Simulation summary

compound  symmetry  functional  compression modulus [GPa]
cubic Ru2TaMg  Fm-3m  r2SCAN  215
tetragonal BiGaPt2Zr2  I-42d  PET-OMat-S (machine-learned potential)  123